First-principles data

CH3C(CH2)OH on Al-terminated NiAl(100) by rev-vdW-DF2 => vibrational zero-point energy change accompanying adsorption -0.02 eV, net adsorbate charge (Bader partitioning of the electron density) -1.55 e, Δφ on adsorption at 1.0 nm² per adsorbate -0.45 eV, highest-frequency harmonic mode of the adsorbate 3503 cm⁻¹
Hacac adsorbed on Al/Ru-terminated RuAl(110), Hacac: acetylacetone (enol) by rev-vdW-DF2 => vibrational zero-point energy change accompanying adsorption -0.01 eV, net adsorbate charge (Bader partitioning of the electron density) -1.28 e, Δφ on adsorption at 1.01 nm² per adsorbate -0.83 eV, highest-frequency harmonic mode of the adsorbate 3390 cm⁻¹
Al(acac)(CH3)2 adsorbed on Al/Cu-terminated η2-CuAl(001) (axes b < c < a), acac: acetylacetonate by rev-vdW-DF2 => vibrational zero-point energy change accompanying adsorption -0.01 eV, net adsorbate charge (Bader partitioning of the electron density) -1.66 e, Δφ on adsorption at 1.48 nm² per adsorbate -0.14 eV, highest-frequency harmonic mode of the adsorbate 3057 cm⁻¹